Simulation summary

r²SCAN predicts that KGaH3BP2O10 (C2/c) has a mean Bader charge on potassium atoms of 0.88 e, a mean Bader charge on gallium atoms of 2.12 e, a mean Bader charge on hydrogen atoms of 0.64 e, a mean Bader charge on boron atoms of 2.46 e, a mean Bader charge on phosphorus atoms of 3.90 e and a mean Bader charge on oxygen atoms of -1.52 e.
r²SCAN predicts that ScAu3 (Pmmn) has a mean Bader charge on scandium atoms of 1.73 e and a mean Bader charge on gold atoms of -0.58 e.